First-principles data

diamond cubic Si, fluorine–gold complex (F_i–Au_Si), charge -1, spin 1/2, about Cs symmetry, nucleus: Au with 3 Si at 2.34 to 2.43 Å and 1 F at 2.47 Å, part of the defect, 2.43 Å from the atom with the most spin
functional: HSE06
remark: transition-metal guests' couplings missed their lab check; sensitive to the k-mesh; the orbital term is left out, and may be large
principal ¹⁹⁷Au hyperfine value (smallest in size): -9.58 MHz
principal ¹⁹⁷Au hyperfine value (middle in size): -61.9 MHz
principal ¹⁹⁷Au hyperfine value (largest in size): -67.8 MHz
core-polarization part of the isotropic ¹⁹⁷Au hyperfine coupling: -3.98 MHz